{"formula": "Mo₆PtSn", "sg": "Pm3̄, No. 200", "xc": "optB88-vdW", "shear modulus (Hill average) [GPa]": 86.07, "Young's modulus (Hill average) [GPa]": 230.2, "highest zone-centre vibration of the computed cell [cm⁻¹]": 240.1, "Poisson's ratio (Hill average)": 0.337, "longitudinal speed of sound in a polycrystal [km/s]": 5.569, "transverse speed of sound in a polycrystal [km/s]": 2.761}
{"formula": "AlPSeTe₃", "sg": "P1, No. 1", "xc": "r2SCAN", "remark": "doubtful", "static permittivity": 12}